## Ba₄Si₅Ge₃ [R3]
r2SCAN results
alloy formation enthalpy from the P4332 parent compounds BaSi₂ and BaGe₂: 6.878 meV/atom